Cu on the Si site at the Σ11 (113)[1-10] symmetric tilt grain boundary in fluorite CoSi2, on the most open Si site of the GB, 1 solute/0.94 nm² / r²SCAN (remark: not checked against measurements) / energy of the segregated solute minus that of the solute on a substitutional site in bulk CoSi2: -0.95 eV